Calculated properties

An O atom (bonded to 4 Zn; 3.19 Å from the defect) at an O vacancy (charge +2; the missing O was bonded to 4 Zn; nearest metals Zn at 2.3 Å, Zn at 2.4 Å, Zn at 2.6 Å, Zn at 3.3 Å and Zn at 3.4 Å) in a-GaZnO (Ga:Zn = 1:5) was studied in r2SCAN meta-GGA (remark: such values missed their lab check; a learned potential made the glass), where its nuclear quadrupole coupling constant C_Q of ¹⁷O equals -3.36 MHz and its EFG tensor asymmetry equals 0.27. Within rev-vdW-DF2, the reaction Ru(C2H5)Cp(CO)2* → RuCp(CO)2* + C2H5* on Ru(10-15) precovered with 8.9 O per nm² (1.69 nm² of surface per periodic cell) (remark: this method missed its lab check on clean surfaces' barriers; the layer has a lower arrangement that the search missed; the program warned about an electronic state; the layer rearranges into a higher form than its reference, and a lower one may exist; the search may have missed a lower arrangement of the layer) is found to have a TS energy vs. gas-phase reactant of -0.80 eV.